crystal	system	functional	remark	result
a-Ga2O3	O atom (bonded to 3 Ga; 2.71 Å from the defect) at interstitial H (charge -1; as H on metal; nearest metals Ga at 1.5 Å, Ga at 2.2 Å, Ga at 2.7 Å, Ga at 2.8 Å and Ga at 2.9 Å)	r2SCAN	such values missed their lab check; a learned potential made the glass; usually not the lowest form at this charge	electric quadrupole coupling constant C_Q of the O-17 nucleus 4.96 MHz; EFG asymmetry parameter η 0.20
rutile TiO2	Ga_Ti	HSE06	the host's gap is unsure; not checked against measurements	(+/−) charge transition level above the VBM 0.56 eV
gaseous ScMe3	name: trimethylscandium	binary-encounter-Bethe (BEB) theory on G0W0 levels//ωB97X-D3(BJ)	not checked against measurements	maximum total electron ionization cross section σ_max 14.9 Å²; position of the maximum in the electron ionisation cross-section 68 eV
bare rutile SnO2(110)	ordered monolayer of the carboxylic acid C12H24O3 (R-COOH → RCOO* + H*, R = 11-hydroxyundecyl, H* on a surface anion), 3.11 molecules per nm², 2 per cell	rev-vdW-DF2	sensitive to the slab's thickness	n(gauche) for the tail bonds 0 per cell; average number of bonds anchoring the adsorbate to the surface 1.5 per molecule; bond length ⟨r(O_mol–Sn_surf)⟩ 2.16 Å
reaction acac* → CH3C(O)CHC(CH2)O* + H* on Al/Ru-terminated RuAl(110)	acac: acetylacetonate	optB88-vdW//rev-vdW-DF2	the same calculation in rev-vdW-DF2 missed its lab check	transition-state energy relative to the adsorbed reactant 0.57 eV
Sb substituting for Si at the coincidence interface of Pnma NiSi(010) with two sheets of graphene	one solute atom per 1.13 nm², matched at 4:21 surface cells, rotated by 12.6°, graphene strained by 2.4% and 1%	r2SCAN+rVV10	not checked against measurements; an idealized interface, with no sites tried inside the graphene	E_seg,FS (substitutional site in bulk NiSi, solute on the NiSi fracture surface, negative if favourable) -2.42 eV
gaseous TaOCl2	name: dichlorooxotantalum	binary-encounter-Bethe (BEB) theory on G0W0 levels//ωB97X-D3(BJ)	not checked against measurements	total electron impact ionisation cross-section at 10 eV 0.0685 Å²; total electron impact ionisation cross-section at 12 eV 0.237 Å²; total electron impact ionisation cross-section at 15 eV 1.64 Å²; total electron impact ionisation cross-section at 20 eV 4.70 Å²; total electron impact ionisation cross-section at 30 eV 8.61 Å²; total electron impact ionisation cross-section at 50 eV 11.7 Å²
β-Si3N4	(Mg_Si + H_i) complex, μ_tot(q = 0) = 1 μB, μ_tot(q = -1) = 0 μB, q = 0 in a metastable atomic configuration	r2SCAN	depends on the cell's size; such barriers missed their lab check, and real ones can be far lower	classical barrier for hole capture at charge state -1 (configuration-coordinate diagram) 0.00 eV; Marcus barrier for hole capture in charge state -1 0.00 eV
Mn-for-B substitution in a suspended h-BN monolayer	-	HSE06	such sites, shapes and spins missed their lab check	total magnetic moment (spin only) in charge state -1 5 Bohr magnetons; d(Mn–N) to the nearest neighbour at q = -1 1.94 Å; Bader charge of the Mn atom in charge state -1 1.27 e
bilayer of SnSSe (Se-Sn-S from the bottom) on SnSSe (S-Sn-Se from the bottom) sliding from AbC AbC to AbC BcA stacking	bottom-up stacking notation, uppercase anions	LDA	not checked against measurements	lattice parameter fixed to that of the isolated monolayer 3.696 Å; sliding barrier starting from the AbC AbC stacking configuration 37.37 meV per unit cell; ΔE_b/A for sliding out of AbC AbC stacking 3.159 meV Å⁻²; interlayer sliding barrier out of the AbC BcA stacking 6.46 meV per unit cell; max. interlayer shear stress τ_max leaving AbC AbC stacking order 575 MPa
a Si vacancy with added H near the interface of pseudomorphic Si0.5Ge0.5 on Si(001)	3.4 Å into the Si from interface 1	r2SCAN	one site in one model; shallow levels aren't counted	preferred charge state in the p-type limit (Fermi level at the Si0.5Ge0.5 VBM) 0.00 e; stable charge q at the Si0.5Ge0.5 conduction-band edge Fermi level position -1 e
clean Si(001)-(2×1)	reaction SiH2Cl2(g) → SiHCl2* + H* (dissociative adsorption) at the two atoms of one dimer (bare Si and bare Si), lateral cell area of 2.36 nm²	HSE06-D3(BJ)//r2SCAN+rVV10	not checked against measurements	binding energy before reaction (negative if bound) -0.68 eV